Computed values

formula; system; functional; remark; harmonic vibrational frequency (intensity-weighted average) [cm⁻¹]
(101) face of α-cristobalite SiO2 bearing 2.4 –OSi(CH3)3 and 2.4 –OH groups per square nanometer; band of the symmetric C-H stretch of CH3 bonded to Si (3 modes per cell) at the reacting site before the step O-H* + HfCl4 → O-HfCl3* + HCl, in-plane cell area of 1.6 nm²; DFT-PBEsol; "such values missed their lab check in r2SCAN+rVV10; one of several forms of this termination"; 2951